First-principles data

| Compound | Space group | Case | Method | Result | expt. |
|---|---|---|---|---|---|
| Cs2Te3 | Immm | - | an independent-particle absorption spectrum (r2SCAN+rVV10, shifted to HSE06's gap) | birefringence at 589 nm 4.385; calculated blueshift of the optical absorption onset from the electronic band gap 0.74 eV | - |
| CsCuTiSe3 | #36 | gap: own, wavelength: 589, thickness: 500 | r2SCAN+rVV10 | birefringence at 589 nm 0.214 | - |
| AlSeF | #187 | - | an independent-particle absorption spectrum (r2SCAN+rVV10, shifted to HSE06's gap) | birefringence at 589 nm 0.383; 589 nm refractive index 2.05; calculated blueshift of the optical absorption onset from the electronic band gap 2.52 eV | - |
| TeSeO4 | Ima2 | - | an independent-particle absorption spectrum (r2SCAN, shifted to HSE06's gap) | birefringence at 589 nm 0.326; 589 nm refractive index 2.14; calculated blueshift of the optical absorption onset from the electronic band gap 0.12 eV | - |
| SnS (tin monosulfide) | #186 | gap: own, wavelength: 589, thickness: 500 | r2SCAN+rVV10 | birefringence at 589 nm 0.354 | - |
| Li4SrSb2 | #166 | - | an independent-particle absorption spectrum (r2SCAN+rVV10, shifted to HSE06's gap) | birefringence at 589 nm 0.292; 589 nm refractive index 3.52; calculated blueshift of the optical absorption onset from the electronic band gap 1.16 eV | - |
| Zn2SbBF4 | P212121 | - | an independent-particle absorption spectrum (r2SCAN+rVV10, shifted to HSE06's gap) | birefringence at 589 nm 0.167; 589 nm refractive index 2.17; calculated blueshift of the optical absorption onset from the electronic band gap 0.19 eV | - |
| SnF3 | I4/mmm | - | an independent-particle absorption spectrum (r2SCAN, shifted to HSE06's gap) | birefringence at 589 nm 0.218; 589 nm refractive index 1.72; calculated blueshift of the optical absorption onset from the electronic band gap 2.17 eV | - |
| InI | Pm-3m | - | an independent-particle absorption spectrum (r2SCAN+rVV10, shifted to HSE06's gap) | birefringence at 589 nm 0.000; 589 nm refractive index 3.21; calculated blueshift of the optical absorption onset from the electronic band gap 0.44 eV | - |
| LaSi2P6 | Cmc21 | - | an independent-particle absorption spectrum (r2SCAN+rVV10, shifted to HSE06's gap) | birefringence at 589 nm 0.219; 589 nm refractive index 3.88; calculated blueshift of the optical absorption onset from the electronic band gap 0.08 eV | - |
| beta-gallium(II) sulfide | - | - | an independent-particle absorption spectrum (r2SCAN+rVV10, shifted to HSE06's gap) | birefringence at 589 nm 0.024; 589 nm refractive index 2.62; calculated blueshift of the optical absorption onset from the electronic band gap 0.61 eV | refractive index = 2.715 (at 633 nm) |
| Cu2ZnI2Cl4 | P2 | - | an independent-particle absorption spectrum (r2SCAN+rVV10, shifted to HSE06's gap) | birefringence at 589 nm 1.671; calculated blueshift of the optical absorption onset from the electronic band gap 0.01 eV | - |
| Y4CdCl12 | C2/m | - | an independent-particle absorption spectrum (r2SCAN+rVV10, shifted to HSE06's gap) | birefringence at 589 nm 1.004; 589 nm refractive index 2.65; calculated blueshift of the optical absorption onset from the electronic band gap 0.88 eV | - |
| Ca3Sn12(BO3)10 | #2 | - | an independent-particle absorption spectrum (r2SCAN, shifted to HSE06's gap) | birefringence at 589 nm 0.116; 589 nm refractive index 1.98; calculated blueshift of the optical absorption onset from the electronic band gap 0.11 eV | - |
| InSn2Cl5 | P21/c | - | an independent-particle absorption spectrum (r2SCAN+rVV10, shifted to HSE06's gap) | birefringence at 589 nm 0.073; 589 nm refractive index 2.36; calculated blueshift of the optical absorption onset from the electronic band gap 0.14 eV | - |
| Ga4Si3O8 | #2 | - | an independent-particle absorption spectrum (r2SCAN, shifted to HSE06's gap) | birefringence at 589 nm 1.084; 589 nm refractive index 1.99; calculated blueshift of the optical absorption onset from the electronic band gap 0.17 eV | - |